HfIr2Pt (P4/mmm) was studied in r²SCAN, where its plasma energy ħω_p equals 5.46 eV, its square root of the mean-square Fermi velocity equals 6.63 ×10⁵ m/s, its ρλ equals 11.5 ×10⁻¹⁶ Ω m², its ωp,min equals 5.05 eV, its ωp,max equals 5.65 eV and its electrical resistivity times electron mean free path (ρ·λ) for transport along the best axis equals 10.7 ×10⁻¹⁶ Ω m².

tetragonal Sc5ZnIn4 (P4/mmm, no. 123) was studied in r²SCAN, where its plasma energy ħω_p equals 3.16 eV, its square root of the mean-square Fermi velocity equals 4.09 ×10⁵ m/s, its ρλ equals 25.2 ×10⁻¹⁶ Ω m², its ωp,min equals 1.22 eV, its ωp,max equals 3.77 eV and its electrical resistivity times electron mean free path (ρ·λ) for transport along the best axis equals 18.0 ×10⁻¹⁶ Ω m².